crystal, symmetry, system, theory, remark, result
amorphous In-Ga-Zn oxide (In:Ga:Zn = 1:1:2), -, "Ga atom (neighbours O at 1.89, 1.94, 1.94, 1.95 and 2.13 Å; nearest metal Zn at 2.80 Å; 1.7 Å from the defect) at an O vacancy (charge +2; the missing O was bonded to 2 Ga and 1 Zn; nearest metals Ga at 1.7 Å, Zn at 1.9 Å, Ga at 1.9 Å, Zn at 3.3 Å and In at 3.3 Å)", LAK on r²SCAN geometries, such values missed their lab check; a learned potential made the glass; the structure isn't a minimum in HSE06; includes a lasting rearrangement of the glass, C_Q (e²qQ/h) of ⁷¹Ga 24.9 MHz; asymmetry parameter of the nuclear quadrupole interaction 0.37
InGaZnO4 quenched into the amorphous state at 270 K ps⁻¹, -, "mean spectrum of 8 random O atoms, defect-free, quenched sample 1, 1 eV broadening, energy scale calibrated to ZnO's measured peak", r²SCAN with half a core hole, such values missed their lab check; a learned potential made the glass, oxygen K-edge XAS onset (0.25 Mb cross-section threshold) 531.96 eV; O K-edge XAS centroid (528–548 eV) 538.74 eV; position of the only O K-edge absorption peak 537.0 eV
intermediate formed when ScBr3 undergoes gas-phase ligand exchange with AlCl3 to yield ScBr2Cl and AlBrCl2, -, "singlet, with both the old and the new bonds", ωB97X-D3(BJ), -, Sc-Br internuclear distance for the bond broken in going from reactants to products 2.59 angstrom; Mayer bond order of the Sc–Br bond broken in the reaction 0.64; Al-Cl internuclear distance for the bond broken in going from reactants to products 2.25 angstrom; Mayer bond order of the Al–Cl bond broken in the reaction 0.70; Sc-Cl bond distance (bond that forms during the reaction) 2.45 angstrom; Mayer bond order of the Sc–Cl bond formed in the reaction 0.61
Al(C2H5)3 adsorbed on Al-terminated θ-CuAl2(001) precovered with 2.2 dmap per nm², -, "1.83 nm² cell, dmap: 1-dimethylamino-2-propoxide", r²SCAN+rVV10//rev-vdW-DF2, the same calculation in rev-vdW-DF2 missed its lab check on clean surfaces; the surface itself rearranges; it may split as it lands, adsorption energy E_ads (negative = bound) -1.25 eV
first transition state in the aqueous oxidation of the Si-H bond of Si(GeH3)3-H (a cluster model of SiGe) by H2O2, -, "3 further explicit waters, etchant at 1 mol/L, multistep oxidation; at this point: Si-O forms and 2 H transfers", B3LYP-D4/C-PCM, -, silicon–hydrogen separation along the bond to the leaving group 1.494 angstrom; abs(ν_imag) 450 1/cm; bond-forming Si–O distance 1.979 angstrom; angle between the incoming and leaving groups at the reaction center 86 deg
dissociation step *Ir(CH2CHCH2)(CO)2 → *Ir(CO)2 + *CH2CHCH2 on the (110) facet of IrAl terminated by both Al and Ir, -, -, r²SCAN+rVV10//rev-vdW-DF2, this method puts whole depositions too far uphill, energy of reaction with all species adsorbed separately -0.08 eV
zinc-blende BAs, -, "C_B, charge +1, no free-carrier scattering, 1e20 defects/cm³, 300 K, relaxation-time approximation", HSE06 (partly with r²SCAN force constants) + T-matrix and Boltzmann transport, the same calculation in r2SCAN missed its lab check on dopants that give free carriers, phonon frequency at 50% cumulative lattice thermal conductivity 5.3 THz; MFP at the 50% point of the phonon thermal conductivity accumulation function 530 nm
a free-standing (112) film of 6 cation layers cut from tetragonal (P42/nmc) Hf0.5Zr0.5O2, -, "indexed on a 3.6 × 3.6 × 5.2 Å cell, Hf and Zr in alternate planes, bare", one-shot HSE06 on r²SCAN+rVV10 orbitals and geometries, "not checked against measurements; the film left that phase as it relaxed, and what it became depends on the search; the k-mesh can miss a band edge", ionisation energy (mean of both faces) 6.62 eV; Eea averaged over the two sides 1.38 eV; calculated bandgap (counting any surface states) 5.2 eV
free-standing (10-11) film of 4 cation layers cut from hexagonal (P-3m1) La2O3, -, "indexed on a 3.9 × 3.9 × 6.1 Å cell, bare", r²SCAN+rVV10, the same calculation in HSE06 missed its lab check; the k-mesh can miss a band edge, ionization energy from the bulk VBM averaged over both surfaces 2.18 eV
reaction Ti(Cp)* → Ti* + (Cp)* on Al-terminated Al3Ti(110), -, -, RPBE//rev-vdW-DF2, -, transition-state energy relative to the adsorbed reactant 2.53 eV
the gas-phase reaction B(NiPr2)3 → B(NHiPr)(NiPr2)2 + propene, -, -, ωB97M-V//PBE0-D3(BJ), not checked against measurements, "ΔH_rxn at 298 K 36.6 kJ/mol; reaction Gibbs energy, ΔrG, at T = 298 K and p = 1 bar -31 kJ/mol; reaction Gibbs energy, ΔrG, at T = 500 K and p = 1 bar -77 kJ/mol; reaction Gibbs energy, ΔrG, at T = 700 K and p = 1 bar -123 kJ/mol"
SiCl4 adsorbed on amorphous Al2O3 with 7.2 F per nm², -, "coverage 0.90 per nm², intact", rev-vdW-DF2//r²SCAN+rVV10, "not checked against measurements; one small patch, and a learned potential made the glass; the surface is metastable, as it has a lower form", adsorption energy (negative if bound) -0.52 eV
tetragonal HfSiO4, "I41/amd, tetragonal", "P_Si, net spin 1 μB at charge 0 and 0 μB at charge -1", DD-r²SCAN, one charge is never the lowest (negative U); it has rearranged away from the named sites; such values missed their lab check, "vertical PL energy, conduction band electron captured by the defect at q = 0 0.40 eV; Franck-Condon photoionization energy for electron release from charge -1 6.09 eV; vertical photoluminescence energy for hole capture at charge -1 2.50 eV; vertical photoionization energy for hole emission from charge state 0 8.19 eV"
isolated neutral Mn–Kr atom pair, -, lowest electronic state found, scalar-relativistic r²SCAN, -, energy of the next electron configuration found above the lowest at 1.6 Å separation 0.01 eV; energy of the next electron configuration found above the lowest at 1.8 Å separation 0.68 eV; energy of the next electron configuration found above the lowest at 2 Å separation 0.80 eV; energy of the next electron configuration found above the lowest at 2.2 Å separation 0.83 eV; energy of the next electron configuration found above the lowest at 2.4 Å separation 0.92 eV
Mo vacancy near the interface of h-BN on monolayer MoS2, -, "3.1 Å into the monolayer MoS2 from interface 2, at a site bonded to 6 S", HSE06+D3(BJ), one site in one model; the carrier is trapped on other atoms nearby; not converged with the cell's size; a broken-symmetry spin state; this method missed its lab check, "vertical level above valence band of monolayer MoS2 (charge +1 to 0) 0.18 eV; structural relaxation energy after vertical charging, q = +1 to q = 0 0.08 eV; vertical level above valence band of monolayer MoS2 (charge 0 to +1) 0.07 eV; structural relaxation energy after vertical charging, q = 0 to q = +1 0.03 eV; mass-weighted structural difference between the equilibrium geometries in charge states +1 and 0 5.3 amu^½ Å"
"the gas-phase dissociative ionization e⁻ + 1,4-C6H4(NH2)2 → C6H6N (SMILES Nc1cc[c]cc1) + NH2⁺ + 2 e⁻", -, "parent molecule: 1,4-diaminobenzene", ωB97M-V//ωB97X-D3(BJ), -, thermochemical reaction threshold ΔE(0 K) 15.56 eV
isolated neutral Xe–La atom pair, -, "lowest electronic state found, head-on collision, by centre-of-mass energy", scalar-relativistic ωB97M-V, not checked against measurements, minimum internuclear distance at a collision energy of 1 eV 2.721 angstrom; minimum internuclear distance at a collision energy of 3 eV 2.430 angstrom; minimum internuclear distance at a collision energy of 10 eV 2.076 angstrom; minimum internuclear distance at a collision energy of 30 eV 1.743 angstrom; minimum internuclear distance at a collision energy of 100 eV 1.370 angstrom; minimum internuclear distance at a collision energy of 300 eV 1.039 angstrom
wurtzite ZnO, -, "Ru_Zn, charge +1, spin 5/2, about C3v symmetry, nucleus: Zn with 4 O at 1.95 to 2.02 Å, 3.29 Å from the atom with the most spin, mean of 3 alike", HSE, -, ⁶⁷Zn electric quadrupole coupling e²qQ/h 11.2 MHz; nuclear quadrupole coupling asymmetry η 0.11; site spin magnetisation (Voronoi-cell integration) 0.006 electrons; p-projected spin magnetization within the atom's PAW sphere 0.001 electrons; d-orbital spin population in the atom's PAW sphere 0.004 electrons
bixbyite Sc2O3, -, Cr_i, r²SCAN, a lower state may be missing, number of unpaired electrons (q = +5) 1; number of unpaired electrons (q = +4) 2; number of unpaired electrons (q = +3) 3; number of unpaired electrons (q = +2) 2; number of unpaired electrons (q = +1) 1; number of unpaired electrons (q = 0) 0.0
hexagonal Be, "P63/mmc, hexagonal", glide on (10-10) with slip vector 1/3[-12-10], LDA on r²SCAN geometries, not checked against measurements, unstable SFE with out-of-plane relaxation only 1114 mJ/m²
"NH2/NH-terminated a-Si3N4 (4.3 NH2 nm⁻², 4.3 NH nm⁻²)", -, "Br atom (bonded to Hf; one of 4 alike) of intact adsorbed HfBr4, coverage 0.86 per nm²", HSE06 ΔSCF on r²SCAN+rVV10 geometries, "its lab check passed, but had no case like this; one small patch, and a learned potential made the glass; the surface is metastable, as it has a lower form; at best metastable, as a reacted form is lower", Br 3d5/2 XPS binding energy referred to the vacuum level of the surface before adsorption and calibrated to a single measured peak 72.64 eV
bare C54-TiSi2(001), -, "MoO2Cl2 adsorbed on a full inhibitor layer of 3-hexyne (bound by hexyne → C6H9* + H*; 2.6 per nm²), 1.57 nm² cell", optB88-vdW//r²SCAN+rVV10, not checked against measurements; the slab has a lower form, ΔE_ads for the molecularly adsorbed state (negative = stable) -2.95 eV
diamond-cubic Ge, -, "v_Ge-v_Ge pair, at the measured lattice, charge -1, spin 1/2, about Cs symmetry, nucleus: Ge with 3 Ge at 2.47 to 2.49 Å, 4.39 Å from the atom with the most spin", r²SCAN on HSE06 geometries, this charge is never the stable one; may be spin-contaminated, site spin magnetisation (Voronoi-cell integration) -0.047 electrons
clean Ir(111), -, "surface Ir atom (bonded to 9 Ir, and to Sn of the adsorbate; level with the adsorbate-free surface's top heavy atom; one of 2 alike) beside intact adsorbed Sn(NMe2)4, coverage 0.98 per nm²", PBEsol ΔSCF on r²SCAN+rVV10 geometries, "its lab check passed, but had no case like this; partly dissociated, with a bond stretched by over 18%; at best metastable, as a reacted form is lower", "Ir 4f7/2 binding energy (referenced to the Fermi level, calibrated to one measured line) 60.33 eV; Ir 4f7/2 core-level shift with respect to the substrate line -0.48 eV"